crystal, system, method, remark, "Zn 2p chemical shift in binding energy, referenced to the average of all Zn sites in the defect-free film [eV]"
amorphous InGaZnO4 of low density (4.75 g/cm³), "Zn atom (neighbours O at 1.96, 1.97, 1.99 and 2.02 Å; nearest metal In at 2.96 Å; 2.57 Å from the defect) at interstitial H (charge +1; as a hydroxyl; nearest metals Zn at 2.6 Å, Zn at 2.6 Å and In at 3.1 Å)", HSE06 ΔSCF on r2SCAN geometries, "not checked against measurements; a learned potential made the glass; without the cell's charged background, about 0.2 eV higher per unit of positive charge", -0.21